Task: estimate the r2SCAN on HSE06 geometries result for a complex of a substitutional Be dopant and a substitutional S dopant in cubic diamond (carbon) (charge -1, spin 1/2, about Cs symmetry, nucleus: C with 3 C at 1.51 to 1.55 Å and 1 S at 1.70 Å, 1.7 Å from the atom with the most spin, mean of 2 alike) (remark: in a test radical the isotropic part was over 25% off the all-electron value).
Answer: isotropic ¹³C hyperfine coupling a 62.9 MHz and axial ¹³C hyperfine coupling b (A∥ = a + 2b) 3.53 MHz